PBEsol ΔSCF on r2SCAN+rVV10 geometries gives an S atom (in C2H5S; bonded to C, and to Zn of the surface; accepting an H bond from O) of reacted EtSH (split into C2H5S (on Zn) and H (on O)) on adsorbate-free wurtzite-type ZnO(10-10) (0.75 nm⁻² coverage) (remark: its lab check passed, but had no case like this; other products may be lower) a core-level S 2p3/2 binding energy (from the vacuum level of the adsorbate-free surface, calibrated to one measured line) of 166.80 eV.